Calculated properties

* SnGe25Si14 in P-4, (211) slab: r2SCAN (remark: may be polar) surface energy σ 1.34 J/m2
* pyrochlore lead pyrotantalate in Fd-3m, (111) slab: r²SCAN+rVV10 surface energy σ 0.89 J/m2
* CoHfP in Pnma, (112) slab, no spin: r2SCAN surface energy σ 2.20 J/m2
* Al13Zr5Ge2 in C2/m, (11-1) slab: r2SCAN surface energy σ 1.73 J/m2
* Ru5ZnAl7 in P-1, (114) surface: r2SCAN surface energy σ 1.88 J/m2
* MgLa2GeO6 in R-3, (10-14) slab: r2SCAN surface energy σ 1.22 J/m2
* Sn2InCuCo2Ta2Hf in Imm2, (130) slab, no spin: r2SCAN surface energy σ 2.16 J/m2
* Co3Mn2Ge in Cmmm, (100) slab: r2SCAN surface energy σ 2.03 J/m2
* cubic strontium iron molybdenum oxide, (210) slab: r2SCAN surface energy σ 1.23 J/m2
* nickel monoboride (NiB) in Pnma, (001) slab, no spin: r2SCAN surface energy σ 2.04 J/m2
* Pt5Mg3B in P6_3/mcm, (10-12) slab: r2SCAN (remark: perhaps lowered by a distortion) surface energy σ 1.08 J/m2
* scandium sesquioxide (Sc2O3) in R-3c, (11-20) slab: r2SCAN surface energy σ 1.67 J/m2
* PtThSi in I4_1md, (110) slab: r2SCAN surface energy σ 1.46 J/m2
* AuNiCa2 in P-1, (001) slab, no spin: r2SCAN surface energy σ 0.54 J/m2
* Zn3Mg4O7 in I4/mmm, (001) slab: r2SCAN surface energy σ 0.97 J/m2
* Sr3La5Mn4Ta4O24 in P1, (11-1) surface: r2SCAN surface energy σ 0.89 J/m2
* Ti2AsTe in P-6m2, (20-21) slab: r2SCAN surface energy σ 0.71 J/m2
* NbCaO3 in P-1, (111) slab: r2SCAN surface energy σ 0.98 J/m2
* Be3Se2S in Cmc2_1, (110) slab: r²SCAN+rVV10 surface energy σ 0.68 J/m2
* Zr2SmN3 in P-3m1, (10-13) slab: r2SCAN surface energy σ 1.64 J/m2
* Al5Ni2Co2Mn in R-3m, (10-17) slab: r2SCAN surface energy σ 1.98 J/m2
* SnTiB2O3N2 in P312, (0001) slab: r2SCAN surface energy σ 0.02 J/m2
* Pt5Ir3P3 in I4_1md, (001) slab: PBEsol surface energy σ 1.48 J/m2
* orthorhombic calcium hafnium oxide in Pnma, (100) slab: r2SCAN surface energy σ 1.50 J/m2
* Nb2KO4 in Pmmn, (010) slab: r2SCAN surface energy σ 0.50 J/m2
* GaBa3N3 in C2/m, (11-1) slab: r2SCAN surface energy σ 0.47 J/m2
* PtLa2Sb2 in I-42d, (105) slab: r²SCAN+rVV10 surface energy σ 1.06 J/m2
* Tm3Al5O12 in Ia-3d, (100) surface: r2SCAN surface energy σ 2.03 J/m2
* Al4AgBaSi2 in R-3m, (0001) slab: r2SCAN surface energy σ 0.88 J/m2
* Ni2ZnSn2 in P-3m1, (11-20) surface, no spin: r2SCAN surface energy σ 0.89 J/m2
* Sn6Cu3Ir8Zr7Sc3Li4Sb4 in Pm, (100) slab: r2SCAN (remark: may be polar) surface energy σ 1.75 J/m2
* ζ-Ta4C3 in R-3m, (0001) surface: r2SCAN surface energy σ 2.76 J/m2